Crystal & Symmetry & Case & experiment & Theory & Remark & Result \\
\hline
Li$_8$HfO$_6$ & R$\bar{3}$, rhombohedral & - & - & PET-OMAD-S (machine-learned potential) & - & atomic volume 8.7 Å3/atom \\
hexagonal InGaO$_3$ & - & P = 6 GPa & - & r2SCAN & - & electron effective mass m* 0.23 m_e \\
NaLuAl4 & Pm & - & - & PET-MAD-S 1.6 (machine-learned potential) & doubtful: it relaxed to a cell whose proportions differ from the given one's by over 8% & E$_f$ 0.01 eV atom⁻¹ \\
MgZnO2 & R3m & - & - & PBE & - & C$_{33}$ 215.7 GPa; C$_{44}$ 41.34 GPa \\
CoNiGeSi & Pmmm & at 3 GPa & - & PBEsol & - & a-axis lattice constant 2.802 Å; length of lattice vector b 4.016 Å; c-axis lattice parameter 4.019 Å; density ρ 8.018 g/cm3; average nearest-neighbour interatomic distance 2.448 Å; shortest Ge–X distance (X in the first shell) 2.448 Å \\
Hf2Co12P7 & P-6 & - & - & PBEsol & - & density ρ 9.109 g/cm3; average nearest-neighbour interatomic distance 2.210 Å; a-axis lattice constant 8.799 Å; c-axis lattice parameter 3.482 Å; mean radius of the first coordination shell around the hafnium site 2.838 Å \\
GeSSe & - & two-dimensional crystal & - & PBE & - & mean in-plane stiffness (2D Young's modulus) 71.53 N/m \\
CrB-type ZrNi & - & - & band gap = 0 eV (CrB type, a metal, no gap) & LDA & - & calculated band gap 0.00 eV \\
TiVSnS6 & - & sheet, -2% biaxial strain in its plane & - & r2SCAN & - & workfunction 5.91 eV \\
tetragonal thorium diarsenide & - & - & - & r2SCAN & - & bulk modulus B$_0$ 97 GPa \\
AuInSn$_2$ & P$\bar{3}$m1, trigonal & - & - & PBEsol & - & electronic DOS in a window of about ±0.2 eV centered on the Fermi energy 0.355 states/eV per atom; average v$_F$ 9.282 10⁵ m/s \\
MgZnTe2 & P3m1 & +4.5% biaxial strain in the (11-20) plane, other dimensions held & - & revPBE & - & calculated band gap 1.12 eV \\
AgAuS & Fddd, orthorhombic & biaxial ε$_∥$ = -1.2%, (001) plane & - & PET-OMat-S (machine-learned potential) & - & atomic volume 21.5 Å3/atom \\
ScYAl$_2$N$_4$ & Pm, monoclinic & - & - & PET-MAD-S 1.6 (machine-learned potential) & - & E$_f$ -1.57 eV atom⁻¹ \\
Hf$_2$NbC$_2$N & I4mm, tetragonal & - & - & PET-MAD-S 1.6 (machine-learned potential) & - & lowest q = 0 optical phonon frequency ν$_{opt}$ (minus sign if imaginary) 109.6 1/cm \\
Ni2GeSi2 & I4/mmm & - & - & PBEsol & - & atomic volume 13.7 Å3/atom \\
ThWB$_4$ & Cmmm, orthorhombic & - & density = 11.25 g/cm³ (X-ray density, X-ray diffraction) & r2SCAN & - & density ρ 11.18 g/cm3; average nearest-neighbour interatomic distance 2.060 Å; a-axis lattice constant 7.510 Å; length of lattice vector b 9.653 Å; c-axis lattice parameter 3.763 Å; ⟨d$_{NN}$⟩ (W site, 11-fold coordination) 2.445 Å \\
ThGa & Pm-3m & - & - & PBEsol & - & density ρ 10.30 g/cm3; average nearest-neighbour interatomic distance 3.161 Å; a-axis lattice constant 3.650 Å; shortest distance between gallium and a neighbouring atom 3.161 Å \\
Mn$_2$SSe & P3m1, trigonal & biaxial ε$_∥$ = +0.8%, (10$\bar{1}$0) plane & - & PBE & not the ground state & maximum spin magnetic moment on a single atom 4.734 μ_B; elastic strain energy 0.555 meV atom⁻¹; average in-plane stress (tensile positive) 0.502 GPa \\
MnCoPd$_6$ & P4/mmm, tetragonal & - & - & r2SCAN & - & E$_f$ -0.19 eV atom⁻¹ \\
Sn$_2$PtS$_5$Se & P3m1, trigonal & uniaxial strain ∥ [0001]: +0.5% & - & LDA & doubtful: it includes the strain energy of another functional's geometry & elastic strain energy 0.647 meV atom⁻¹ \\
Hf3SnO8 & I-42m & - & - & PBEsol & - & density ρ 9.839 g/cm3; average nearest-neighbour interatomic distance 2.031 Å; a-axis lattice constant 5.042 Å; c-axis lattice parameter 10.39 Å; ⟨d$_{NN}$⟩ (Sn site, 4-fold coordination) 1.986 Å \\
ScInN$_2$ & R$\bar{3}$m, rhombohedral & uniaxial strain ∥ [0001]: -0.75% & - & SevenNet-0 (machine-learned potential) & - & elastic strain energy 0.513 meV atom⁻¹; uniaxial stress (tension positive) -1.793 GPa \\
W3MoS8 & P-6m2 & at 3 GPa & - & PBE+D3(BJ) & - & electron effective mass m* 0.50 m_e \\